Crystal & Space group & System & Method & Remark & Result & observed \\
\hline
NiMg6O8 & Fm-3m, No. 225 & - & r2SCAN meta-GGA & doubtful & orientationally averaged effective hole mass (harmonic average) 3.966 m_e & - \\
(010)-oriented TaSiC2 surface & Cm, No. 8 & t_film = 8.1 Å & DFT (PBEsol) & - & work function Φ 4.17 eV & - \\
Al2CuO4 & I4_1/amd, No. 141 & Au-on-Cu substitution (AuCu), 1 out of 4 & MS0 & - & D(E) averaged from about 0.4 eV below to about 0.4 eV above E_F 0.195 states/eV per atom; spin polarization near E_F -71.65 %; cell spin magnetic moment 4 μB; highest spin magnetic moment among all atomic sites 0.758 μB & - \\
Ga7P3As2Sb2 & Cm, No. 8 & - & r2SCAN meta-GGA & - & lattice parameter a 17.57 Å; cell length b 4.037 Å; unit cell dimension c 9.880 Å; interaxial angle β in the conventional cell 112.1 deg & - \\
Y6PdCu5 & Cmmm & (010) surface, 14.6 Å film & r2SCAN meta-GGA & - & work function Φ 3.22 eV & - \\
Cu3Au-type Pt3Ti & - & Sc-on-Pt substitution (ScPt), 1 out of 24 & r2SCAN+SOC & - & D(E) averaged from about 0.4 eV below to about 0.4 eV above E_F 0.675 states/eV per atom & - \\
Pd4AuCu & P4/mmm & (110) surface, 11.7 Å film & r2SCAN meta-GGA & - & surface energy γ 1.65 J/m² & - \\
karrooite (Ti2MgO5) & Cmcm, No. 63 & C-on-O substitution (CO) (next to 2 Mg and 2 Ti), 1 out of 30 & HISS & - & calculated largest energy gap near the Fermi level 2.981 eV; calculated ε(lowest unoccupied) − ε(highest occupied) 2.981 eV; cell spin magnetic moment 2 μB; highest spin magnetic moment among all atomic sites 1.166 μB & undoped Ti2MgO5 (pseudobrookite, Cmcm): band gap 3.4 eV \\
1T-SiTe2 & P-3m1, No. 164 & - & HSE06+D3(BJ) & - & D(E) averaged from about 0.4 eV below to about 0.4 eV above E_F 0.311 states/eV per atom & - \\
(110)-oriented AlPtRuTi surface & P4mm, No. 99 & t_film = 6.6 Å & r2SCAN+D3(BJ) & - & surface energy γ 2.18 J/m² & - \\
U2CaSrO8 & P2/m, No. 10 & N-on-O substitution (NO) (site 2 of 4), 1 out of 16 & r2SCAN meta-GGA & - & cell spin magnetic moment 1 μB; highest spin magnetic moment among all atomic sites 0.551 μB & - \\
(100)-oriented W5V4 surface & I4/mmm, No. 139 & t_film = 9.2 Å & DFT (PBEsol) & - & net magnetization 0.37 Bohr magnetons per atom & - \\
Pt2HfMgSbAs & Fdd2, No. 43 & - & DFT (PBEsol) & - & enthalpy of mixing ΔH_mix from the I-42d end members MgHfPt2Sb2 and MgHfPt2As2 15.26 meV atom⁻¹ & - \\
MgMoO4 & P4/nbm & - & r2SCAN meta-GGA & - & E_form -2.43 eV per atom & MgMoO4 (C2/m): formation enthalpy -329.9 kcal/mol (298 K) \\
(010)-oriented Ga2In3AsSb4 surface & Cm, No. 8 & t_film = 8.9 Å & r2SCAN meta-GGA & - & electron affinity (EA) 3.86 eV & - \\
LaCoPdP2 & P4/nmm & - & DFT (PBEsol) & without LO-TO splitting & ω_max(Γ) 373 1/cm & - \\
GeSi13 & Imm2, No. 44 & neutral Si monovacancy (VSi) (site 6 of 7), 70-atom supercell, Ge-rich conditions & HSE06 hybrid DFT & doubtful: it includes the strain energy of another functional's geometry & formation energy E_f 3.88 eV & - \\
(110)-oriented AgCl surface & P4_2/mnm, No. 136 & t_film = 22.5 Å & HSE06 hybrid DFT & doubtful: the cells may differ in a second way, such as a distortion that only some of them made, so their differences needn't come from the stated change & electron affinity (EA) 4.47 eV & AgCl (Fm-3m): electron affinity 3 eV \\
(110)-oriented AlCuCoTa surface & F-43m, No. 216 & t_film = 8.4 Å & EAM (force field) & - & surface energy γ 1.31 J/m² & - \\
AuNiPt4 & P4/mmm, No. 123 & neutral Ni monovacancy (VNi), relative to the pure elements, supercell of 24 atoms & SevenNet-0 (machine-learned potential) & - & formation energy E_f 0.71 eV & - \\
(101)-oriented Zn5Ag4Pd surface & P4/mmm, No. 123 & t_film = 9.1 Å & DFT-LDA & doubtful: it includes the strain energy of another functional's geometry & surface energy γ 1.81 J/m² & - \\
D022 VAl3 & I4/mmm & Cd substituting for V, 1 in 9 & N12 & - & D(E) averaged from about 0.4 eV below to about 0.4 eV above E_F 0.385 states/eV per atom & - \\
LiK5As2 & R-3m, No. 166 & - & DFT (PBEsol) & - & calculated E_gap 0.50 eV & - \\
HgCu2GeSe2Te2 & C2, No. 5 & Cl-on-Te substitution (ClTe), 1 out of 8 & HSE06 hybrid DFT & - & substitutional energy 0.29 eV & - \\
AlGa4N3P2 & C2, No. 5 & In-on-Ga substitution (InGa) (4-fold site), 1 out of 12 & WC & doubtful: it includes the strain energy of another functional's geometry & substitutional energy 1.03 eV & - \\
(010)-oriented BiNa2Rb surface & Pmmn, No. 59 & t_film = 10.8 Å & DFT (PBEsol) & - & surface energy γ 0.28 J/m² & - \\
Y3Ir2NiAl3 & P31m & neutral Al interstitial, 27-atom cell & HISS & - & D(E) averaged from about 0.4 eV below to about 0.4 eV above E_F 0.388 states/eV per atom & - \\
FePd6Au5 & Cmmm & (010) surface, 17.9 Å film & DFT (PBEsol) & - & surface energy γ 1.54 J/m² & - \\
RhIrW & - & thin film exposing the (010) face, about 9 Å thick, orientation given in the ordered crystal's axes, with nickel in place of the outermost iridium & r2SCAN meta-GGA & - & D(E) averaged from about 0.2 eV below to about 0.2 eV above E_F 0.909 states/eV per atom & - \\
(11-20)-oriented KCs2I3 surface & P-3m1, No. 164 & t_film = 7.9 Å & EV93 & - & ionization potential (IP) 4.78 eV & - \\
Ge3Si7C2 & P3m1 & In substituting for Ge (next to 1 Ge and 3 Si), 1 in 12 & r2SCAN+SOC & - & D(E) averaged from about 0.4 eV below to about 0.4 eV above E_F 0.108 states/eV per atom & - \\
GaZn3Au4Ba2 & P-4m2, No. 115 & neutral Au antisite on the Zn site (AuZn) (5-fold site), relative to the pure elements, supercell of 30 atoms & mBEEF & doubtful: it includes the strain energy of another functional's geometry & formation energy E_f -0.14 eV & - \\